{"compound": "GaIr7", "space_group": "Fm-3m", "method": "r²SCAN", "polycrystalline P-wave velocity [km s⁻¹]": 5.382, "vt (polycrystal) [km s⁻¹]": 3.051, "θD from elastic constants [K]": 417.4}
{"compound": "CoPSe", "space_group": "P2_13", "method": "PET-OMAD-S (machine-learned potential)", "polycrystalline P-wave velocity [km s⁻¹]": 6.600, "vt (polycrystal) [km s⁻¹]": 4.030, "θD from elastic constants [K]": 549.5}
{"compound": "SeSnSr3", "space_group": "Pm-3m", "method": "GGA-PBEsol", "polycrystalline P-wave velocity [km s⁻¹]": 3.745, "vt (polycrystal) [km s⁻¹]": 2.202, "θD from elastic constants [K]": 216.7}
{"compound": "Mo3Al", "space_group": "Fm-3m", "method": "PET-OMat-S (machine-learned potential)", "polycrystalline P-wave velocity [km s⁻¹]": 5.829, "vt (polycrystal) [km s⁻¹]": 2.548, "θD from elastic constants [K]": 343.5}